DFT results

At the r2SCAN with HSE06 band edges level, Ti in an interstitial position in cubic ordered Ga$_{0.875}$Al$_{0.125}$As in F$\bar{4}$3m, #216 (chemically ordered alloy, growth conditions giving the lowest formation energy, Δμ(Ti) = -1.32 eV with respect to elemental Ti) (remark: a lower state may be missing; not checked against measurements) shows a formation energy at the VBM for charge state +3 of 1.61 eV, a formation energy at the VBM for charge state +2 of 1.51 eV, a formation energy at the VBM for charge state +1 of 2.00 eV and a formation energy (E$_F$ = E$_g$/2) of 2.74 eV. At the r2SCAN with HSE06 band edges level, O in an interstitial position in cubic ordered Mg$_{0.125}$Zn$_{0.875}$Se in F$\bar{4}$3m, #216 (chemically ordered alloy, growth conditions giving the lowest formation energy, Δμ(O) = -3.04 eV with respect to elemental O) (remark: a lower state may be missing; not checked against measurements) shows a formation energy at the VBM for charge state 0 of 2.82 eV, a formation energy at the VBM for charge state -2 of 6.05 eV and a formation energy (E$_F$ = E$_g$/2) of 2.82 eV. According to r2SCAN with HSE06 band edges + a polaron self-interaction correction, a Li-on-B substitution in monoclinic Al$_7$BN$_8$ in Cm, #8 (chemically ordered alloy, growth conditions giving the lowest formation energy, Δμ(Li) = -0.66 eV, Δμ(B) = -1.72 eV with respect to elemental Li and B) (remark: the host itself is unstable; the chemical potentials are unsure; not converged with the cell's size; not checked against measurements) has a formation energy at the VBM for charge state -1 of 2.68 eV. At the r2SCAN with HSE06 band edges level, interstitial Ti in alpha-Al2O3 in R-3c (in the growth that favours it most, with chemical potentials relative to the elements of -0.5 eV for Ti) (remark: a lower state may be missing; not checked against measurements) shows a formation energy at the VBM for charge state -1 of 18.42 eV, a formation energy at the VBM for charge state -2 of 25.92 eV and a formation energy at the VBM for charge state -3 of 34.36 eV. At the r2SCAN with HSE06 band edges level, C in an interstitial position in cubic ordered ZnSe$_{0.25}$S$_{0.75}$ in P$\bar{4}$3m, #215 (chemically ordered alloy, growth conditions giving the lowest formation energy, Δμ(C) = 0 eV with respect to elemental C) (remark: a lower state may be missing; the defect may not keep this charge in a larger cell; an unsure finite-size correction; not checked against measurements) shows a formation energy at the VBM for charge state +3 of 3.49 eV. At the r2SCAN+rVV10 with HSE06 band edges + a hydrogenic model with r2SCAN's band mass level, Ag in an interstitial position in 3R-indium monoselenide (under the most favourable growth conditions for the dopant, Δμ_Ag = 0 eV relative to the elemental phase) (remark: a lower state may be missing; not checked against measurements) shows a formation energy at the VBM for charge state 0 of 1.35 eV. According to r2SCAN+rVV10 with HSE06 band edges, a Fe-on-Mg substitution in cubic ordered Mg$_{0.75}$Cd$_{0.25}$Te in P$\bar{4}$3m, #215 (chemically ordered alloy, growth conditions giving the lowest formation energy, Δμ(Fe) = 0 eV, Δμ(Mg) = -1.85 eV with respect to elemental Fe and Mg) (remark: not checked against measurements) has a formation energy at the VBM for charge state +1 of -0.29 eV, a formation energy at the VBM for charge state 0 of 0.54 eV, a formation energy at the VBM for charge state -1 of 2.87 eV and a formation energy (E$_F$ = E$_g$/2) of 0.54 eV. According to r2SCAN with HSE06 band edges + a hydrogenic model with r2SCAN's band mass, Si on Al's site in InAl3P4 in P-43m (an ordered alloy, in the growth that favours it most, with chemical potentials relative to the elements of 0 eV for Si and -1.13 eV for Al) (remark: not checked against measurements) has a formation energy at the VBM for charge state 0 of 1.22 eV. According to r2SCAN+rVV10 with HSE06 band edges + a hydrogenic model with r2SCAN's band mass, an I-on-S substitution in galena (lead sulfide) (growth conditions chosen to minimise the dopant's formation energy, chemical potentials of -1.1 eV (I) and -1.34 eV (S) referenced to the elements) (remark: not checked against measurements) has a formation energy at the VBM for charge state 0 of 0.80 eV. At the r2SCAN with HSE06 band edges level, Au in an interstitial position in monoclinic ordered Sc$_{0.125}$Al$_{0.875}$N in Cm, #8 (chemically ordered alloy, growth conditions giving the lowest formation energy, Δμ(Au) = 0 eV with respect to elemental Au) (remark: a lower state may be missing; the defect may not keep this charge in a larger cell; an unsure finite-size correction; not checked against measurements) shows a formation energy at the VBM for charge state +5 of 3.45 eV and a formation energy at the VBM for charge state +4 of 2.80 eV. According to r2SCAN with HSE06 band edges, Be on C's site in Si2CN4 in Aea2 (with chemical potentials relative to the elements of -2.6 eV for Be and 0 eV for C) (remark: the host itself is unstable; the chemical potentials are unsure; not converged with the cell's size; an unsure finite-size correction; not checked against measurements) has a formation energy at the VBM for charge state +4 of 0.38 eV and a formation energy at the VBM for charge state +3 of 0.88 eV. According to r2SCAN with HSE06 band edges, a Si-on-Pb substitution in orthorhombic lead zirconate in Pbam, #55 (on the 4g position, coordinated by 4 O at 2.50 Å on average, in its most favourable growth limit, with μ_Si = -4.39 eV and μ_Pb = 0 eV relative to the elemental phases) (remark: a lower state may be missing; not checked against measurements) has a formation energy at the VBM for charge state +2 of -1.63 eV, a formation energy at the VBM for charge state +1 of 1.73 eV, a formation energy at the VBM for charge state 0 of 4.31 eV, a formation energy at the VBM for charge state -1 of 8.32 eV, a formation energy at the VBM for charge state -2 of 11.80 eV and a formation energy (E$_F$ = E$_g$/2) of 2.23 eV. At the r2SCAN with HSE06 band edges level, a Gd-on-Al substitution in cubic ordered Ga$_{0.25}$Al$_{0.75}$P in P$\bar{4}$3m, #215 (chemically ordered alloy, growth conditions giving the lowest formation energy, Δμ(Gd) = -2.64 eV, Δμ(Al) = -0.44 eV with respect to elemental Gd and Al) (remark: the guest's 4f shell is frozen; not checked against measurements) shows a formation energy at the VBM for charge state 0 of 2.45 eV and a formation energy (E$_F$ = E$_g$/2) of 2.45 eV. At the HSE06 level, a Fe-on-Pb substitution in tetragonal perovskite lead titanate (chemical potentials referenced to the elemental phases) (remark: a hybrid suits this metal reservoir poorly; not checked against measurements) shows a formation energy at the VBM for charge state +1 of -1.65 eV and a formation energy at the VBM for charge state -2 of 5.50 eV. At the HSE06 level, Si in an interstitial position in monoclinic ordered In$_{0.125}$Al$_{0.875}$N in Cm, #8 (ordered compound, μ$_i$ set to the pure elements) (remark: a lower state may be missing; not checked against measurements) shows a formation energy at the VBM for charge state +2 of 1.14 eV and a formation energy at the VBM for charge state 0 of 7.75 eV. At the HSE06 level, a Co-on-Hf substitution in ordered Hf$_{0.5}$Zr$_{0.5}$O$_2$ in Cmmm, #65 (chemical potentials referenced to the elemental phases) (remark: a hybrid suits this metal reservoir poorly; not checked against measurements) shows a formation energy at the VBM for charge state -3 of 17.58 eV. According to HSE06, Br on F's site in orthorhombic YF3 in Pnma (on the 4c site with 3 Y + 8 F neighbours at a mean 2.63 Å, with the pure elements as reservoirs) (remark: not checked against measurements) has a formation energy at the VBM for charge state -2 of 24.23 eV, a formation energy at the VBM for charge state -3 of 33.72 eV and a formation energy at the VBM for charge state -4 of 43.46 eV. At the r2SCAN with HSE06 band edges level, a B-on-O substitution in low quartz (silica) (growth conditions chosen to minimise the dopant's formation energy, chemical potentials of -0.12 eV (B) and -4.53 eV (O) referenced to the elements) (remark: an unsure finite-size correction; not checked against measurements) shows a formation energy at the VBM for charge state +2 of -1.32 eV. At the r2SCAN with HSE06 band edges level, a Pd-on-Ti substitution in tetragonal barium titanate (growth conditions chosen to minimise the dopant's formation energy, chemical potentials of -0.08 eV (Pd) and -8.63 eV (Ti) referenced to the elements) (remark: the perfect host is probably unstable at 0 K; not checked against measurements) shows a formation energy at the VBM for charge state 0 of 0.52 eV, a formation energy at the VBM for charge state -1 of 2.31 eV, a formation energy at the VBM for charge state -2 of 4.36 eV and a formation energy (E$_F$ = E$_g$/2) of 0.52 eV. According to r2SCAN with HSE06 band edges, a vanadium-on-Ge substitution in quartz-type germanium dioxide (growth conditions chosen to minimise the dopant's formation energy, chemical potentials of -2.97 eV (V) and 0 eV (Ge) referenced to the elements) (remark: not checked against measurements) has a formation energy at the VBM for charge state +1 of -2.67 eV, a formation energy at the VBM for charge state 0 of 1.00 eV, a formation energy at the VBM for charge state -1 of 6.14 eV and a formation energy (E$_F$ = E$_g$/2) of 0.08 eV. According to r2SCAN with HSE06 band edges, a Rh-on-Mg substitution in orthorhombic ordered Mg$_{0.5}$Zn$_{0.5}$O in Pmc2$_1$, #26 (chemically ordered alloy, growth conditions giving the lowest formation energy, Δμ(Rh) = 0 eV, Δμ(Mg) = -4.36 eV with respect to elemental Rh and Mg) (remark: the host itself is unstable; the chemical potentials are unsure; not checked against measurements) has a formation energy at the VBM for charge state +2 of -1.07 eV, a formation energy at the VBM for charge state +1 of 0.03 eV, a formation energy at the VBM for charge state 0 of 2.00 eV, a formation energy at the VBM for charge state -1 of 5.88 eV, a formation energy at the VBM for charge state -2 of 10.69 eV and a formation energy (E$_F$ = E$_g$/2) of 1.96 eV. According to r2SCAN with HSE06 band edges + a polaron self-interaction correction, a Re-on-Zn substitution in cubic ordered Mg$_{0.25}$Zn$_{0.75}$Se in P$\bar{4}$3m, #215 (chemically ordered alloy, μ − μ$_{element}$ = 0 eV for Re and 0 eV for Zn) (remark: not checked against measurements) has a formation energy at the VBM for charge state 0 of 5.04 eV. At the r2SCAN+rVV10 with HSE06 band edges level, Ir on Bi's site in rhombohedral Bi2Se3 in R-3m (in the growth that favours it most, with chemical potentials relative to the elements of -0.17 eV for Ir and -0.29 eV for Bi) (remark: not checked against measurements) shows a formation energy at the VBM for charge state +1 of 1.06 eV, a formation energy at the VBM for charge state 0 of 1.13 eV and a formation energy (E$_F$ = E$_g$/2) of 1.13 eV. At the r2SCAN with HSE06 band edges level, a Rh-on-Zr substitution in polar orthorhombic zirconia (growth conditions chosen to minimise the dopant's formation energy, chemical potentials of -0.32 eV (Rh) and -8.63 eV (Zr) referenced to the elements) (remark: an unsure finite-size correction; not checked against measurements) shows a formation energy at the VBM for charge state -5 of 20.55 eV.